{"formula": "uncoated wurtzite-phase ZnO (10-10)", "case": "ordered monolayer of the carboxylic acid C3H6O2 (R-COOH → RCOO* + H*, R = ethyl, H* on a surface anion)", "xc": "rev-vdW-DF2", "remark": "not checked against measurements; a small difference, which magnifies errors", "ΔE_rxn per additional molecule for a coverage change from 2.98 to 3.98 nm⁻² (exothermic if negative) [eV]": -1.5, "ΔE_rxn per additional molecule for a coverage change from 3.98 to 4.47 nm⁻² (exothermic if negative) [eV]": -1.1}